Calculated properties

When Cs2LiYBi2 [Ibam] is calculated with r2SCAN+rVV10, the electron effective mass along the c axis is 0.90 m_e, the electron m* (∥ a) is 1.6 m_e and the effective electron mass in the b direction is 13 m_e. We ran r²SCAN on Zn4Ga3 [#71] and found that its absorption cross section per unit volume of a small sphere in water from 400 to 700 nm is 3.7 μm²/μm³ and its absorption cross section per unit volume of a small sphere in water from 700 to 1350 nm is 0.93 μm²/μm³.